Compound & Symmetry & Method & Result \\
\hline
Rb$_7$Au$_3$O$_2$ & I4/mmm, No. 139 & r2SCAN shifted to the HSE06 gap & n$_o$(589 nm) 1.95; index of refraction along c at a wavelength of 589 nm 2.28 \\
Na$_3$NdTb$_2$Se$_6$ & C2/m, No. 12 & r2SCAN+rVV10 shifted to the HSE06 gap & refractive index at 589 nm normal to the ab plane 2.42; index of refraction along b at a wavelength of 589 nm 2.61; n$_a$(589 nm) 2.61 \\
BaZnB$_2$O$_5$ & C2, No. 5 & r2SCAN shifted to the HSE06 gap & n at 589 nm along the indicatrix axis 29° from the crystallographic c axis 1.64; 589 nm refractive index along an indicatrix axis inclined at 20° to a 1.70; index of refraction along b at a wavelength of 589 nm 1.71 \\
Ba6Ca2Ru3TaO18 & Cm & r2SCAN shifted to the HSE06 gap & index of refraction along b at a wavelength of 589 nm 2.23; 589 nm refractive index along an indicatrix axis inclined at 6° to a 2.24; n(589 nm) nearly ⊥ ab 2.32 \\
KAtCl$_4$ & I4/mcm, No. 140 & r2SCAN+rVV10 shifted to the HSE06 gap & n$_o$(589 nm) 1.96; index of refraction along c at a wavelength of 589 nm 2.24 \\
Yb$_6$IrO$_{12}$ & R$\bar{3}$, No. 148 & r2SCAN shifted to the HSE06 gap & n$_o$(589 nm) 3.24; index of refraction along c at a wavelength of 589 nm 2.94 \\
K(IF$_5$)$_2$(HF$_2$) & I4/mcm, No. 140 & r2SCAN shifted to the HSE06 gap & n$_o$(589 nm) 1.52; index of refraction along c at a wavelength of 589 nm 1.58 \\
KIn(SO$_4$)$_2$ & C2/m, No. 12 & r2SCAN shifted to the HSE06 gap & 589 nm refractive index along an indicatrix axis inclined at 20° to a 1.57; index of refraction along b at a wavelength of 589 nm 1.58; n at 589 nm along the indicatrix axis 15° from the crystallographic c axis 1.60 \\